Relaxed structures from a DFT study of Sb on Al's site at the Al core of the 90° Shockley partial in AlSb (F-43m)

They can include metastable forms and reference structures, such as a clean host or a free molecule. Learned potentials proposed many of the starting structures, and made any amorphous part.

The defect in the dipole's cell (Al287Sb289, charge +3, net moment 1 μB), relaxed in r2SCAN:
576
Lattice="21.3824 -21.4636 0.0156 23.9224 21.4636 -0.0279 0 0 17.4789" pbc="T T T"
Al 24.736 -17.421 0.014
Sb 17.07 -14.744 0.011
Sb 24.63 -14.75 0.009
Al 19.596 -13.848 0.013
Al 27.111 -13.806 0.01
Sb 11.96 -11.185 0.023
Sb 19.562 -11.168 0.011
Sb 27.09 -11.147 0.005
Al 22.088 -10.276 0.009
Sb 22.127 -7.598 0.012
Sb 29.622 -7.609 0.003
Al 9.37 -6.704 0.018
Al 17.096 -6.699 0.006
Al 24.65 -6.699 0.008
Al 32.135 -6.749 0.025
Sb 32.195 -4.074 0.024
Sb 9.274 -4.012 0.017
Sb 17.225 -4.018 0.004
Sb 24.781 -4.02 0.008
Al 4.164 -3.133 0.009
Al 19.796 -3.128 0.008
Al 27.309 -3.113 -0.001
Sb 20.146 -0.465 0.022
Al 1.226 0.458 0.011
Al 22.684 0.462 -0.003
Sb 23.031 3.124 0.005
Sb 38.59 3.086 0.013
Sb 15.665 3.259 0.021
Al 25.571 4.037 0.002
Al 41.111 4.04 -0.01
Al 18.162 4.091 0.012
Sb 33.328 6.645 0.036
Sb 18.209 6.742 0.012
Sb 25.69 6.711 0.004
Al 20.715 7.62 0.003
Al 28.227 7.594 0.008
Al 35.872 7.567 0.002
Sb 13.218 10.264 -0.013
Sb 20.73 10.284 0.008
Sb 28.266 10.276 0.003
Al 15.726 11.127 0.032
Al 23.235 11.185 -0.003
Al 30.799 11.159 0.016
Sb 30.769 13.849 -0.003
Sb 23.189 13.86 -0.007
Al 18.188 14.673 -0.008
Al 25.698 14.752 -0.011
Sb 25.577 17.43 -0.023
Al 20.548 18.313 -0.019
Sb 3.787 -0.46 0.07
Al 8.571 0.486 0.058
Al 33.306 3.941 0.09
Sb 15.695 13.783 0.077
Al 34.717 -3.278 0.217
Al 15.124 0.673 0.305
Sb 35.252 -0.668 0.736
Al 12.766 0.735 1.398
Sb 37.897 -0.667 1.931
Sb 13.322 -3.896 2.038
Al 13.258 -6.618 2.127
Sb 31.343 -0.503 2.13
Al 26.472 0.466 2.111
Al 42.798 0.478 2.148
Sb 11.964 3.211 2.073
Al 9.469 7.654 2.129
Sb 18.489 -18.321 2.191
Al 20.998 -17.415 2.195
Sb 20.871 -14.744 2.193
Sb 28.365 -14.714 2.176
Al 15.753 -13.891 2.197
Al 23.379 -13.847 2.192
Sb 15.75 -11.187 2.191
Sb 23.342 -11.175 2.19
Sb 30.831 -11.166 2.17
Al 10.694 -10.256 2.211
Al 18.29 -10.282 2.198
Al 25.849 -10.27 2.193
Al 33.352 -10.35 2.186
Sb 33.34 -7.707 2.19
Sb 18.333 -7.592 2.205
Sb 25.881 -7.601 2.19
Sb 10.709 -7.538 2.199
Al 20.877 -6.704 2.198
Al 28.393 -6.717 2.185
Sb 5.481 -4.013 2.2
Sb 21.011 -4.024 2.205
Sb 28.493 -4.043 2.183
Al 38.261 -3.308 2.191
Al 31.005 -3.177 2.203
Al 8.004 -3.089 2.24
Al 15.972 -3.079 2.17
Al 23.557 -3.113 2.189
Sb 23.907 -0.447 2.174
Al 5.065 0.469 2.239
Al 19.018 0.453 2.241
Sb 4.602 3.121 2.181
Sb 19.303 3.119 2.202
Sb 26.839 3.128 2.175
Al 37.184 3.891 2.195
Al 21.819 4.03 2.196
Al 29.419 3.995 2.183
Al 7.05 4.095 2.15
Al 14.412 4.192 2.156
Sb 37.135 6.61 2.179
Sb 21.929 6.702 2.191
Sb 29.506 6.684 2.186
Sb 14.465 6.821 2.192
Al 16.984 7.625 2.198
Al 24.445 7.612 2.189
Al 32.062 7.552 2.23
Sb 16.982 10.275 2.213
Sb 24.483 10.289 2.186
Sb 32.091 10.261 2.2
Al 19.481 11.166 2.193
Al 27.005 11.183 2.185
Sb 19.434 13.831 2.192
Sb 26.975 13.866 2.178
Al 21.926 14.741 2.18
Al 29.498 14.763 2.183
Sb 21.803 17.414 2.166
Al 24.289 18.327 2.161
Sb 23.942 21.001 2.163
Al 35.835 -6.856 2.304
Sb 16.499 -0.45 2.284
Sb 34.538 3.034 2.325
Sb 35.796 -4.206 2.43
Sb 7.678 -0.407 2.386
Al 33.791 0.455 2.66
Sb 12.654 -0.399 3.918
Al 38.907 0.456 4.233
Sb 14.508 -7.526 4.344
Al 12.109 -3.033 4.267
Sb 27.588 -0.455 4.335
Sb 41.497 -0.461 4.272
Al 30.095 0.46 4.259
Sb 15.553 3.133 4.319
Al 41.107 4.032 4.342
Al 10.763 4.164 4.276
Sb 10.729 6.805 4.299
Sb 25.562 17.417 4.348
Al 20.55 18.335 4.344
Sb 22.255 -18.332 4.378
Al 24.744 -17.417 4.379
Sb 17.067 -14.754 4.376
Sb 24.627 -14.752 4.376
Al 19.595 -13.857 4.376
Al 27.12 -13.852 4.374
Sb 11.961 -11.195 4.388
Sb 19.565 -11.178 4.376
Sb 27.077 -11.191 4.373
Al 22.089 -10.285 4.375
Al 29.579 -10.317 4.36
Al 14.485 -10.241 4.366
Sb 29.575 -7.667 4.369
Sb 22.13 -7.608 4.375
Al 32.096 -6.89 4.375
Al 17.072 -6.667 4.387
Al 24.65 -6.702 4.373
Al 9.442 -6.591 4.387
Sb 32.09 -4.257 4.365
Sb 39.487 -4.101 4.405
Sb 17.17 -3.976 4.399
Sb 24.777 -4.028 4.369
Sb 9.461 -3.854 4.384
Al 4.143 -3.145 4.377
Al 19.764 -3.11 4.386
Al 27.299 -3.126 4.364
Sb 3.784 -0.472 4.37
Al 1.25 0.468 4.352
Al 15.21 0.466 4.428
Al 22.708 0.458 4.392
Sb 23.047 3.123 4.375
Sb 30.667 3.091 4.394
Sb 38.566 3.114 4.36
Sb 8.277 3.272 4.353
Al 18.07 4.021 4.374
Al 25.587 4.033 4.363
Sb 33.323 6.634 4.442
Sb 18.174 6.69 4.382
Sb 25.704 6.713 4.366
Al 20.686 7.588 4.374
Al 28.242 7.607 4.366
Al 35.872 7.554 4.373
Al 13.228 7.665 4.374
Sb 13.214 10.306 4.377
Sb 20.716 10.257 4.373
Sb 28.289 10.297 4.365
Al 15.737 11.118 4.406
Al 23.221 11.17 4.371
Al 30.825 11.202 4.375
Sb 15.717 13.763 4.448
Sb 23.18 13.845 4.364
Sb 30.83 13.911 4.361
Al 18.191 14.695 4.387
Al 25.687 14.741 4.36
Sb 20.142 -0.449 4.46
Al 33.292 3.928 4.511
Al 34.511 -3.304 4.608
Al 8.773 0.68 4.612
Sb 34.007 -0.684 5.146
Al 11.248 0.699 5.902
Sb 31.35 -0.673 6.311
Sb 15.769 -11.15 6.548
Sb 30.834 -11.166 6.544
Al 13.251 -6.612 6.543
Sb 13.306 -3.893 6.525
Al 30.957 -3.303 6.538
Sb 37.903 -0.512 6.469
Al 26.454 0.481 6.542
Al 42.777 0.464 6.461
Sb 4.609 3.139 6.545
Sb 11.923 3.215 6.453
Al 14.436 4.069 6.523
Sb 14.444 6.726 6.541
Al 9.481 7.646 6.5
Sb 26.97 13.853 6.543
Al 21.926 14.746 6.547
Al 29.493 14.743 6.541
Sb 21.807 17.424 6.532
Al 24.295 18.336 6.531
Sb 23.96 21.013 6.503
Sb 18.465 -18.332 6.557
Al 20.982 -17.427 6.561
Sb 20.86 -14.754 6.564
Sb 28.371 -14.712 6.567
Al 23.371 -13.859 6.563
Al 15.796 -13.841 6.561
Sb 23.332 -11.186 6.563
Al 10.695 -10.258 6.572
Al 18.307 -10.271 6.559
Al 25.839 -10.288 6.556
Al 33.344 -10.316 6.578
Sb 33.336 -7.671 6.586
Sb 18.348 -7.59 6.555
Sb 25.862 -7.621 6.56
Sb 10.706 -7.541 6.569
Al 28.373 -6.755 6.556
Al 35.843 -6.845 6.642
Al 20.889 -6.705 6.559
Sb 28.443 -4.093 6.557
Sb 5.467 -4.037 6.553
Sb 21.024 -4.029 6.555
Al 38.224 -3.192 6.566
Al 7.988 -3.112 6.552
Al 23.568 -3.118 6.556
Al 15.921 -3.042 6.598
Sb 7.452 -0.463 6.634
Sb 23.926 -0.455 6.567
Al 4.931 0.478 6.559
Al 18.823 0.459 6.62
Sb 19.274 3.111 6.56
Sb 26.821 3.141 6.557
Al 21.804 4.018 6.553
Al 29.384 4.028 6.553
Al 37.281 4.015 6.58
Al 7.072 4.098 6.571
Sb 21.925 6.695 6.556
Sb 29.493 6.708 6.56
Sb 37.194 6.699 6.556
Al 16.956 7.593 6.567
Al 24.445 7.6 6.551
Al 32.044 7.585 6.598
Sb 16.972 10.25 6.588
Sb 24.482 10.279 6.552
Sb 32.084 10.283 6.567
Al 19.477 11.14 6.559
Al 27.004 11.17 6.55
Sb 19.444 13.803 6.556
Sb 35.809 -4.195 6.719
Sb 34.744 3.085 6.7
Sb 16.191 -0.367 6.76
Al 35.474 0.5 7.023
Sb 11.128 -0.458 8.346
Al 11.8 -3.07 8.621
Al 39.154 0.447 8.601
Al 30.356 0.455 8.614
Al 10.743 4.143 8.646
Sb 22.252 -18.336 8.744
Al 24.743 -17.423 8.746
Sb 24.634 -14.752 8.745
Sb 17.07 -14.744 8.75
Al 27.118 -13.813 8.739
Sb 19.562 -11.167 8.749
Sb 27.093 -11.153 8.741
Al 14.494 -10.264 8.738
Al 22.088 -10.276 8.747
Al 29.6 -10.27 8.726
Sb 14.535 -7.563 8.71
Sb 22.126 -7.598 8.75
Sb 29.622 -7.607 8.742
Al 17.094 -6.696 8.741
Al 24.65 -6.699 8.746
Sb 39.479 -4.129 8.723
Sb 17.223 -4.016 8.73
Sb 24.781 -4.02 8.745
Al 4.175 -3.131 8.747
Al 19.794 -3.127 8.742
Al 27.309 -3.113 8.737
Sb 20.148 -0.464 8.739
Sb 27.761 -0.453 8.663
Sb 41.66 -0.47 8.68
Al 1.25 0.461 8.741
Al 22.685 0.462 8.726
Sb 8.311 3.139 8.726
Sb 23.031 3.124 8.74
Sb 30.7 3.111 8.711
Sb 15.649 3.268 8.741
Al 25.571 4.038 8.739
Al 41.111 4.041 8.728
Al 18.149 4.092 8.748
Sb 25.69 6.712 8.742
Sb 10.719 6.784 8.682
Al 13.229 7.626 8.72
Al 20.716 7.621 8.743
Al 28.227 7.594 8.747
Al 35.872 7.569 8.742
Sb 13.219 10.269 8.729
Sb 20.732 10.286 8.747
Sb 28.266 10.276 8.742
Al 23.237 11.188 8.737
Sb 30.77 13.85 8.736
Sb 23.193 13.863 8.732
Al 18.189 14.675 8.732
Al 25.702 14.757 8.728
Sb 25.585 17.436 8.717
Al 20.549 18.314 8.72
Al 19.596 -13.848 8.751
Sb 11.959 -11.182 8.762
Al 9.37 -6.7 8.755
Al 32.135 -6.749 8.765
Sb 32.195 -4.074 8.764
Sb 9.282 -4.013 8.755
Sb 3.826 -0.454 8.792
Al 8.662 0.47 8.803
Sb 38.59 3.087 8.752
Al 33.306 3.942 8.83
Sb 33.329 6.646 8.775
Sb 18.21 6.743 8.751
Al 15.727 11.13 8.771
Al 30.799 11.161 8.754
Sb 15.696 13.785 8.817
Al 34.717 -3.278 8.956
Al 15.125 0.681 9.056
Sb 35.251 -0.668 9.477
Al 12.737 0.715 10.102
Sb 37.897 -0.666 10.67
Sb 13.329 -3.887 10.761
Al 26.471 0.466 10.848
Sb 11.961 3.199 10.794
Sb 18.491 -18.321 10.928
Al 21 -17.415 10.931
Sb 20.872 -14.744 10.93
Sb 28.363 -14.714 10.912
Al 15.753 -13.89 10.935
Al 23.38 -13.847 10.927
Sb 15.75 -11.185 10.928
Sb 23.343 -11.175 10.928
Sb 30.828 -11.158 10.908
Al 18.29 -10.281 10.936
Al 25.849 -10.271 10.927
Al 33.351 -10.348 10.925
Sb 33.339 -7.705 10.931
Sb 18.332 -7.59 10.941
Sb 25.881 -7.601 10.928
Sb 10.71 -7.532 10.937
Al 20.877 -6.703 10.935
Al 28.392 -6.717 10.923
Al 13.261 -6.614 10.867
Sb 5.484 -4.011 10.942
Sb 21.011 -4.022 10.94
Sb 28.492 -4.042 10.922
Al 38.261 -3.308 10.93
Al 31.004 -3.176 10.943
Al 15.987 -3.084 10.904
Al 23.557 -3.113 10.926
Sb 31.341 -0.502 10.87
Sb 23.906 -0.446 10.907
Al 42.803 0.478 10.88
Sb 4.599 3.12 10.921
Sb 19.309 3.12 10.932
Sb 26.839 3.128 10.912
Al 37.184 3.891 10.934
Al 21.823 4.032 10.931
Al 29.42 3.996 10.921
Al 7.044 4.094 10.864
Al 14.408 4.185 10.886
Sb 37.135 6.611 10.919
Sb 21.932 6.704 10.929
Sb 29.507 6.685 10.925
Sb 14.464 6.815 10.926
Al 16.983 7.623 10.935
Al 24.447 7.614 10.928
Al 9.463 7.664 10.851
Sb 24.485 10.291 10.925
Sb 32.092 10.264 10.939
Al 19.481 11.166 10.932
Al 27.006 11.185 10.925
Sb 19.435 13.831 10.93
Sb 26.977 13.868 10.918
Al 21.927 14.742 10.919
Al 29.5 14.765 10.921
Sb 21.804 17.415 10.905
Al 24.291 18.328 10.899
Sb 23.951 21.002 10.889
Al 10.696 -10.252 10.951
Al 35.835 -6.855 11.043
Al 8.01 -3.089 10.971
Sb 16.545 -0.458 10.999
Al 5.074 0.47 10.982
Al 19.052 0.451 10.968
Al 32.063 7.554 10.97
Sb 16.982 10.273 10.951
Sb 7.688 -0.404 11.111
Sb 34.538 3.034 11.065
Sb 35.796 -4.205 11.17
Al 33.79 0.455 11.4
Sb 12.843 -0.479 12.615
Al 10.728 4.191 12.943
Al 12.12 -3.082 13.012
Sb 41.501 -0.46 13.006
Al 30.092 0.46 12.999
Al 38.91 0.456 12.97
Sb 15.577 3.129 13.041
Sb 10.719 6.826 13.031
Sb 22.25 -18.332 13.117
Al 24.738 -17.416 13.117
Sb 17.068 -14.754 13.114
Sb 24.623 -14.752 13.114
Al 19.596 -13.857 13.114
Al 27.113 -13.846 13.105
Sb 11.962 -11.194 13.128
Sb 19.565 -11.177 13.114
Sb 27.074 -11.187 13.11
Al 22.09 -10.284 13.113
Al 29.576 -10.313 13.099
Al 14.487 -10.242 13.105
Sb 29.574 -7.665 13.109
Sb 22.13 -7.607 13.114
Sb 14.511 -7.526 13.083
Al 32.095 -6.889 13.115
Al 17.077 -6.67 13.126
Al 24.65 -6.702 13.111
Al 9.445 -6.591 13.128
Sb 32.09 -4.256 13.104
Sb 39.487 -4.102 13.143
Sb 17.179 -3.978 13.136
Sb 24.775 -4.027 13.108
Sb 9.458 -3.847 13.127
Al 4.138 -3.145 13.114
Al 19.772 -3.11 13.125
Al 27.298 -3.125 13.103
Sb 3.769 -0.472 13.1
Sb 27.584 -0.454 13.074
Al 1.241 0.466 13.087
Al 22.717 0.459 13.131
Sb 23.05 3.124 13.112
Sb 30.666 3.091 13.133
Sb 38.567 3.113 13.098
Sb 8.246 3.309 13.104
Al 18.092 4.022 13.11
Al 25.589 4.034 13.101
Al 41.108 4.031 13.079
Sb 18.177 6.69 13.119
Sb 25.707 6.714 13.106
Al 20.689 7.589 13.113
Al 28.243 7.607 13.106
Al 35.873 7.554 13.112
Al 13.228 7.662 13.103
Sb 13.213 10.303 13.117
Sb 20.716 10.257 13.112
Sb 28.291 10.298 13.104
Al 15.736 11.117 13.144
Al 23.221 11.169 13.11
Al 30.827 11.203 13.114
Sb 23.178 13.845 13.104
Sb 30.831 13.913 13.101
Al 18.19 14.694 13.125
Al 25.686 14.74 13.099
Sb 25.559 17.415 13.087
Al 20.55 18.335 13.083
Sb 20.155 -0.45 13.198
Al 15.333 0.459 13.171
Sb 33.323 6.634 13.182
Sb 15.716 13.762 13.188
Al 34.51 -3.304 13.347
Al 33.292 3.928 13.25
Al 8.603 0.715 13.389
Sb 34.006 -0.684 13.885
Sb 11.163 0.699 14.56
Sb 31.349 -0.672 15.051
Sb 37.906 -0.512 15.207
Al 42.773 0.463 15.2
Sb 11.925 3.369 15.17
Al 9.47 7.65 15.238
Sb 23.953 21.011 15.241
Sb 18.463 -18.332 15.297
Al 20.979 -17.427 15.302
Sb 20.858 -14.753 15.304
Sb 28.355 -14.691 15.309
Al 23.369 -13.858 15.303
Al 15.798 -13.843 15.3
Sb 15.77 -11.153 15.287
Sb 23.33 -11.185 15.302
Sb 30.832 -11.163 15.284
Al 10.695 -10.261 15.312
Al 18.309 -10.272 15.299
Al 25.837 -10.287 15.295
Al 33.343 -10.317 15.316
Sb 33.335 -7.672 15.325
Sb 18.35 -7.59 15.296
Sb 25.861 -7.62 15.299
Sb 10.707 -7.543 15.31
Al 28.373 -6.755 15.297
Al 20.891 -6.704 15.299
Al 13.255 -6.63 15.288
Sb 28.442 -4.092 15.297
Sb 5.455 -4.047 15.291
Sb 21.025 -4.029 15.298
Sb 13.327 -3.906 15.267
Al 30.956 -3.302 15.278
Al 38.224 -3.192 15.305
Al 7.971 -3.119 15.293
Al 23.569 -3.118 15.297
Al 15.947 -3.049 15.341
Sb 23.924 -0.454 15.313
Al 4.87 0.466 15.316
Al 26.452 0.481 15.285
Sb 4.591 3.136 15.289
Sb 19.285 3.111 15.301
Sb 26.82 3.141 15.297
Al 21.812 4.019 15.292
Al 29.384 4.028 15.293
Al 37.282 4.014 15.319
Al 7.037 4.126 15.316
Al 14.513 4.056 15.264
Sb 14.434 6.717 15.277
Sb 21.926 6.695 15.296
Sb 29.493 6.708 15.3
Sb 37.195 6.698 15.295
Al 16.956 7.585 15.305
Al 24.446 7.599 15.291
Al 32.044 7.584 15.338
Sb 16.967 10.243 15.327
Sb 24.481 10.277 15.292
Sb 32.084 10.283 15.307
Al 19.474 11.135 15.298
Al 27.003 11.167 15.29
Sb 19.441 13.799 15.295
Sb 26.965 13.849 15.282
Al 21.923 14.743 15.286
Al 29.487 14.736 15.281
Sb 21.803 17.421 15.271
Al 24.29 18.334 15.27
Al 35.843 -6.846 15.381
Sb 7.368 -0.48 15.391
Al 18.855 0.457 15.368
Sb 34.744 3.084 15.439
Sb 35.809 -4.196 15.458
Sb 16.236 -0.376 15.516
Al 35.476 0.5 15.761
Sb 11.068 -0.475 17.191
Al 39.154 0.446 17.341
Al 11.814 -3.127 17.359
Sb 27.761 -0.453 17.404
Sb 41.66 -0.47 17.422
Al 30.356 0.456 17.354
Al 10.713 4.147 17.438
Sb 10.716 6.788 17.417
Sb 22.246 -18.336 17.487
Al 14.496 -10.271 17.478
Al 29.6 -10.272 17.47
Sb 14.539 -7.571 17.454
Sb 39.478 -4.13 17.463
Sb 30.699 3.111 17.451
Sb 8.284 3.153 17.459
Al 13.231 7.621 17.465
